First-principles data

(11-20) BiF4Na surface [R-3m], 4.1 Å thick film | PBEsol | VBM depth below vacuum 6.9 eV
(110) AsGa surface, 22.0 Å thick film | PBEsol | VBM depth below vacuum 4.9 eV; vs measured: ionisation energy = 5.5 eV (zinc blende, single crystal, (110) face, cleaved in UHV)